Simulation summary

Formula, Symmetry, Theory, Density [g/cm³], Mean distance to the nearest neighbour [Å], Lattice constant a [Å], Lattice constant c [Å], Mean distance from the Fe site to its 4 nearest neighbours [Å]
iron zinc oxide (FeZnO2), "P4mm, No. 99", rVV10, 5.768, 1.990, 3.856, 2.967, 1.929